## Sn$_4$WC$_5$ (space group #156)
rSCAN results
near-Fermi-level density of states (DOS, window half-width ≈ 0.2 eV): 0.216 states/eV per atom